vdW-DF-cx predicts that Hf₃PtS₄Te₄ [P2/m] has a D(E) averaged from about 0.4 eV below to about 0.4 eV above E_F of 0.293 states/eV per atom. r2SCAN+rVV10 predicts that SnMo₃S₂Te₆ [P3m1] has a D(E) averaged from about 0.4 eV below to about 0.4 eV above E_F of 0.240 states/eV per atom.